First-principles data

Formula  Case  Theory  Upward displacement of the O atom at 60.84 fs [Å]  Upward displacement of the O atom at 79.02 fs [Å]
initially bare Al(110), then modified (added O: 8.9 per nm²)  recoil ejection of O from the surface, kick along the outward normal to the O atom, which has 2 O-Al bonds to the surface and is outermost, 0.90 nm² cell at 0 K, one trajectory after a recoil of 11.0 eV  r2SCAN molecular dynamics  3.57  4.06